Computed values

Compound	Symmetry	Case	Functional	Result
Gd2Os	P21/m	(20-1) surface	r2SCAN+rVV10	surface energy 1.26 J/m²
TiCo4Ga3	I4/mmm, no. 139	-	r2SCAN meta-GGA	largest atom-resolved magnetic moment 0.96 Bohr magnetons; magnetisation μ0M 0.00 T; magnitude of the spin polarisation of the Fermi-level density of states 0.00 %; E(lowest non-FM order) − E(FM) -40 meV per magnetic atom
MgHg4Te5	I-4, no. 82	-	HSE06 hybrid DFT	calculated E_gap 0.58 eV
argyrodite Ag9GaSe6	P2_13, no. 198	-	r2SCAN meta-GGA	incompressibility 55 GPa